| formula | space group | case | method | remark | result |
|---|---|---|---|---|---|
| Ca2PbO4 (dicalcium lead tetraoxide) | Pbam, orthorhombic | - | HSE06 | - | ε_inf 3.99; n 2.00; birefringence 0.106; reflectance R (hν < Eg) 0.111; optical polarizability 11.5 Å³ per formula unit |
| K2Sn2S5 | C2/c | - | r2SCAN+rVV10 | - | dNN(Sn–S) 2.42 angstrom; dNN(K–S) 3.09 angstrom |
| PtIn8O8 | Fm-3m, cubic | - | r2SCAN | - | centroid of the Pt-projected phonon DOS 139 1/cm; centroid of the In-projected phonon DOS 152 1/cm; centroid of the O-projected phonon DOS 410 1/cm |
| Ba2AgBi | Fm-3m, cubic | conduction electrons | r2SCAN+SOC | The undoped crystal's own electrons and holes change the coefficient by 10 μV/K or more up to 10¹⁸ per cm³ at 300 K, up to 10¹⁹ at 600 K and up to 10²⁰ at 900 K, and the second set's often at heavier doping and lower temperature too. Those values hang on the gap, and on giving electrons and holes the same relaxation time. r2SCAN usually makes a gap too narrow. HSE06 gives these bands a gap of 0.23 eV | maximum power factor per unit relaxation time (PF/τ) at 300 K 20 ×10¹⁰ W/(m K² s); maximum power factor per unit relaxation time (PF/τ) at 600 K 46 ×10¹⁰ W/(m K² s); maximum power factor per unit relaxation time (PF/τ) at 900 K 65 ×10¹⁰ W/(m K² s) |
| Cu4ZrTe4 | I-42m, tetragonal | temp. 600 K | r2SCAN+rVV10 | - | frequency at which the normalised accumulated lattice thermal conductivity reaches 50% 32 1/cm; frequency at which the normalised accumulated lattice thermal conductivity reaches 90% 66 1/cm |
| Zr2InN MAX phase | - | - | r2SCAN | - | orientation-averaged linear expansion coefficient α(300 K) 8.2 ppm/°C; mean αL (300–1000 K) 9.0 ppm/°C; αL (full QHA, 300 K) 8.5 ppm/°C; electronic component αe of the coefficient of thermal expansion 0.1 ppm/°C; thermodynamic Gruneisen parameter (300 K) 1.63; thermal pressure coefficient γV at 300 K 3.4 MPa/K |
| SrZrGeO5 | C2/c | holes | HSE06+SOC | - | Seebeck coefficient S at T = 900 K and doping concentration 1e+18 cm⁻³ 788 μV K⁻¹; Seebeck coefficient S at T = 900 K and doping concentration 1e+19 cm⁻³ 590 μV K⁻¹; Seebeck coefficient S at T = 900 K and doping concentration 1e+20 cm⁻³ 391 μV K⁻¹; Seebeck coefficient S at T = 900 K and doping concentration 1e+21 cm⁻³ 194 μV K⁻¹ |
| Sr2FeO3Cl | P4/nmm, tetragonal | temp. 600 K | r2SCAN+U | - | grain-interior phonon thermal conductivity parallel to a at 100 nm grain size 2.3 W/(m·K); single-grain lattice thermal conductivity κl (b axis, 100 nm grain) 2.3 W/(m·K); phonon thermal conductivity in the c direction inside one 100 nm grain 0.80 W/(m·K) |